DFT results

harmonic transition-state theory on rev-vdW-DF2 run on the reaction HCOOH* → COOH* + H* on Ru(0001) precovered with 2.0 CH2CHCHCH2 per nm², 1.02 nm² cell (remark: this method missed its lab check on clean surfaces' barriers; any barrier to entering the layer is left out) finished: log10 of the reaction probability per collision from the gas (300 °C, if the layer doesn't block it) = 0.0
harmonic transition-state theory on optB88-vdW//rev-vdW-DF2 run on CH3CH2I* → CH3CHI* + H* on Mo(110) precovered with 4.5 N(CH3)2/nm², slab cell with a surface area of 1.12 nm² (remark: the same calculation in rev-vdW-DF2 missed its lab check on clean surfaces' barriers; the layer rearranges into a higher form than its reference, and a lower one may exist; may be too fast, as any rise to the separated fragments isn't counted; a reactant or product has no intact minimum; further bonds break past the saddle) finished: log10 of the reaction probability per collision from the gas (300 °C, if the layer doesn't block it) = -15.2
harmonic transition-state theory on optB88-vdW//rev-vdW-DF2 run on CH2CHCHCH2(a) → CH2CHCCH2(a) + H(a) on the Rh(211) surface with a preadsorbed oxygen density of 5.6 atoms/nm², slab cell with a surface area of 1.07 nm² (remark: the same calculation in rev-vdW-DF2 missed its lab check on clean surfaces' barriers; the layer rearranges into a higher form than its reference, and a lower one may exist; the search may have missed a lower arrangement of the layer; any barrier to entering the layer is left out) finished: log10 of the reaction probability per collision from the gas (300 °C, if the layer doesn't block it) = 0.0
harmonic transition-state theory on rev-vdW-DF2 run on N2H4* dissociation into NH2NH* + H* on the Ir(111) surface at an acac coverage of 1.9 nm⁻², 1.61 nm² cell, acac: acetylacetonate (remark: this method missed its lab check on clean surfaces' barriers; any barrier to entering the layer is left out) finished: log10 of the reaction probability per collision from the gas (300 °C, if the layer doesn't block it) = 0.0